Computed values

orthorhombic NbCoSi [Pnma] / PBEsol / volume: 13 Å³ per atom
Cu9Mg2InSn4Te16 [P-4] / r²SCAN+rVV10 / volume: 29 Å³ per atom